## cubic titanium nitride (TiN) [Fm-3m, cubic], rhodium replacing titanium
PBEsol on r2SCAN geometries results
remark: not checked against measurements
defect formation energy of dissolved Rh, chemical potentials fixed by bulk Rh and bulk Ti: 6.08 eV

## hexagonal titanium (Ti) [P63/mmc, hexagonal], substitutional rhodium
r²SCAN results
remark: not checked against measurements
dissolution energy of Rh, referenced to bulk Rh: -0.93 eV